Calculated properties

When C30H34Co2N4O8 (space group P-1) is calculated with r2SCAN+rVV10 shifted to the HSE06 gap, the direct absorption edge (α = 10 μm⁻¹) is 4.78 eV.
We ran HSE06 + SOC on holes in cubic K2PtBr6 (space group Fm-3m) and found that its Seebeck coefficient α for a doping density of 1e+21/cm³ at 300 K is 93 μV/K.
When CoLaN (space group P42/mmc) is calculated with r2SCAN + SOC, the magnetocrystalline anisotropy energy per unit volume is -0.53 MJ/m³ and the E_MCA is -0.17 meV per magnetic atom.
We ran r2SCAN + SOC on D019 Co3Mo and found that its magnetocrystalline anisotropy energy per unit volume is 0.30 MJ/m³ and its E_MCA is 0.029 meV per magnetic atom.